Simulation summary

Crystal	Space group	Theory	Result
monoclinic NaYb(SO<sub>4</sub>)F	C2/c	r2SCAN	formation energy from the elements -2.41 eV per atom
Ag2FeGeS4	I-4	r2SCAN	largest on-site spin moment (sphere-integrated) 3.25 Bohr magnetons
NiPt3	P-6m2	r2SCAN	B<sub>0</sub> 241 GPa
wurtzite-derived ZnTiN<sub>2</sub>	-	r2SCAN	mean Zn Bader volume 10.7 Å3; mean Ti Bader volume 8.4 Å3; mean N Bader volume 14.4 Å3
C12H18Cl2N2PdS	P-1	r²SCAN+rVV10	mean N Bader volume 12.0 Å3; mean H Bader volume 6.3 Å3; mean Pd Bader volume 19.9 Å3; mean C Bader volume 9.3 Å3; mean S Bader volume 20.2 Å3; mean Cl Bader volume 30.7 Å3
NbVMnNi9	R3m	r2SCAN	number of electrons in occupied 3d states per Ni atom 8.8; occupied Ni 3d band centre relative to E<sub>F</sub> -2.30 eV
tetragonal Fr<sub>4</sub>Ag<sub>3</sub>F<sub>10</sub>	I4/mmm	HSE06	computed energy band gap 0.00 eV
trigonal CeCuAsH	P-3m1	r2SCAN	ω<sub>p</sub> 0.72 eV; rms Fermi velocity ⟨v_F²⟩^(1/2) 1.76 ×10⁵ m/s; figure of merit ρ<sub>0λ</sub> 287 ×10⁻¹⁶ Ω m²; minimum plasma energy ħω_p 0.60 eV; largest principal plasma frequency 0.92 eV; resistivity × MFP along the best axis 211 ×10⁻¹⁶ Ω m²
triclinic C<sub>16</sub>H<sub>20</sub>Mo<sub>6</sub>N<sub>6</sub>NiO<sub>22</sub>	P-1	r²SCAN+rVV10	electron effective mass along a 0.86 mₑ; electron effective mass along a direction 3° from [001] 13 mₑ
cubic Co<sub>2</sub>HfIn	Fm-3m	r2SCAN	first-neighbor distance r(Co–Hf) 2.71 Å; first-neighbor distance r(Co–In) 2.71 Å
MoNi2Pd5	Pbam	r2SCAN	imaginary part of the dielectric constant due to interband transitions at 3 eV 15; imaginary part of the dielectric constant due to interband transitions at 5 eV 5.5
hexagonal Ti<sub>5</sub>Sb	P-62m	r2SCAN	number of electrons in occupied 3d states per Ti atom 3.0; occupied Ti 3d band centre relative to E<sub>F</sub> -1.36 eV; number of electrons in occupied 5s states per Sb atom 1.5; occupied Sb 5s band centre relative to E<sub>F</sub> -10.84 eV; number of electrons in occupied 5p states per Sb atom 3.8; occupied Sb 5p band centre relative to E<sub>F</sub> -4.37 eV
triclinic C<sub>14</sub>H<sub>24</sub>Br<sub>3</sub>CoN<sub>4</sub>	P-1	r²SCAN+rVV10	number of electrons in occupied 2p states per N atom 3.3; normalized first moment of the occupied N 2p projected density of states about the VBM -5.36 eV; number of electrons in occupied 1s states per H atom 0.6; normalized first moment of the occupied H 1s projected density of states about the VBM -5.39 eV; number of electrons in occupied 3d states per Co atom 7.4; normalized first moment of the occupied Co 3d projected density of states about the VBM -1.74 eV
TlLa2ScO6	P21/c	r2SCAN	mean net atomic charge of Tl from Bader analysis 1.57 e; mean net atomic charge of La from Bader analysis 2.15 e; mean net atomic charge of Sc from Bader analysis 2.08 e; mean net atomic charge of O from Bader analysis -1.32 e
rhombohedral NaPtF<sub>6</sub>	R-3	r2SCAN	cohesive energy per atom with spin-orbit coupling (SOC) 3.35 eV per atom
orthorhombic K<sub>2</sub>SnO<sub>2</sub>	P2<sub>1</sub>2<sub>1</sub>2<sub>1</sub>	r2SCAN	energy separation between the two highest valence bands 0.07 eV